tetragonal Sr2Pd3CuBi4 in No. 115, uniaxial strain ε = -0.8% along [100]
functional: DFT (PBEsol)
density of states within about 0.2 eV of the Fermi energy: 0.447 states/eV per atom
total energy per atom referenced to zero strain: -0.037 meV/atom
uniaxial stress (tension positive): -0.194 GPa

tetragonal Pb6Hg2TeSSe6 in No. 107
functional: MS-B86bl
remark: doubtful: it includes the strain energy of another functional's geometry
formation enthalpy: -0.30 eV/atom

InAl3P2SbAs in Cm, +1% biaxial strain in the (100) plane
functional: DFT (r2SCAN)
volume: 24.7 Å³/atom

triclinic Pb4BiSbBr2 in No. 2
functional: DFT (r2SCAN)
formation enthalpy: -0.40 eV/atom

orthorhombic Cr2Ir in No. 63, under biaxial strain of +3% in the (001) plane, other dimensions fixed
functional: DFT (r2SCAN)
average distance from each atom to its closest neighbor: 2.531 Å
d_min(Cr–first shell): 2.479 Å
distance from Cr to its farthest first-shell neighbor: 2.967 Å

tetragonal MgAu5P in No. 123
functional: WC
remark: doubtful: it includes the strain energy of another functional's geometry
formation enthalpy: -0.12 eV/atom

CaSc2O4 in Fd-3m
functional: CAM-B3LYP
incompressibility: 148 GPa

rhombohedral Ga2AlB2N5 in No. 160, pressurized to 9 GPa
functional: DFT (r2SCAN)
volumetric change: -3.494 %

rhombohedral Au3VS3Te in No. 160
functional: DFT (LDA)
formation enthalpy: -0.30 eV/atom

rhombohedral TiMo3 in No. 166
functional: LAK
density of states within about 0.2 eV of the Fermi energy: 0.765 states/eV per atom
mean Fermi velocity ⟨vF⟩: 5.409 10⁵ m/s

monoclinic In2TaNbO8 in No. 3
functional: HSE06+BSE
binding energy E_bind of the lowest momentum-direct exciton: 0.644 eV
E_opt (first bright exciton): 4.572 eV
reflectance at 589 nm: 15.43 %
refractive index n (λ = 589 nm): 2.294

tetragonal CdIn2GeBi4 in No. 121
functional: MACE-MPA-0 (machine-learned potential)
volume: 37.6 Å³/atom

monoclinic In4Pd6SnPb in No. 12, under biaxial strain of +0.5% in the (100) plane
functional: DFT (PBEsol)
volume: 17.9 Å³/atom

trigonal V2Fe in No. 164
functional: RPA@PBEsol
remark: doubtful: it includes the strain energy of another functional's geometry
formation enthalpy: -0.15 eV/atom

monoclinic TiVB6 in No. 8
functional: hybrid DFT (HSE06)
density of states within about 0.2 eV of the Fermi energy: 0.159 states/eV per atom
shear modulus (VRH average): 260.2 GPa
E_Hill: 588.6 GPa
VRH Poisson's ratio: 0.131
longitudinal sound speed in the polycrystalline material: 11.97 km/s
shear sound speed (polycrystalline): 7.802 km/s

tetragonal YbNi2As2 in No. 139, under biaxial strain of +2% in the (100) plane
functional: MS-B86bl
density of states within about 0.2 eV of the Fermi energy: 0.483 states/eV per atom
total energy per atom referenced to zero strain: 8.238 meV/atom
mean in-plane stress σ∥ (positive = tensile): 3.865 GPa

tetragonal Sc2TeSe in No. 123
functional: DFT (PBEsol)
remark: without LO-TO splitting
highest phonon wavenumber at q = 0 (without LO–TO splitting): 260 cm^-1

orthorhombic Au4CdHgBr8 in No. 38
functional: DFT (PBEsol)
remark: doubtful: it relaxed to a cell whose proportions differ from the given one's by over 8%
electron effective mass m*: 0.36 m_0

rhombohedral PuB2C in No. 166, under biaxial strain of +1.5% in the (10-10) plane
functional: DFT (r2SCAN)
total magnetic moment per atom: 1.18 μ_B/atom

In2AsAl2P5 in I-4m2
functional: DFT (PBEsol)
a: 4.157 Å
c: 25.95 Å
theoretical density: 3.802 g/cc
average distance from each atom to its closest neighbor: 2.419 Å

orthorhombic perovskite MgGeO3
functional: DFT (r2SCAN)
incompressibility: 217 GPa
lab value: bulk modulus 229 GPa (perovskite)

rhombohedral Sc4Co3 in No. 166
functional: DFT (r2SCAN)
density of states within about 0.2 eV of the Fermi energy: 0.607 states/eV per atom
shear modulus (VRH average): 39.58 GPa
E_Hill: 104.9 GPa
second-order elastic constant C11: 154.0 GPa
second-order elastic constant C12: 71.20 GPa
second-order elastic constant C13: 81.34 GPa

tetragonal CdPt5Pd2 in No. 139, sheared by +1.8% between the [001] and [100] axes
functional: DFT (PBEsol)
density of states within about 0.2 eV of the Fermi energy: 1.172 states/eV per atom
τ_shear: 1.589 GPa

hexagonal W3GaC2 in No. 194, under biaxial strain of -2.4% in the (0001) plane, other dimensions fixed
functional: DFT (r2SCAN)
density of states within about 0.4 eV of the Fermi energy: 0.587 states/eV per atom
total energy per atom referenced to zero strain: 28.86 meV/atom
mean in-plane stress σ∥ (positive = tensile): -16.16 GPa